Eu4Re6O19 (space group No. 197)
functional: r²SCAN
net magnetization: 0.81 T
spin polarisation at the Fermi level: 77 %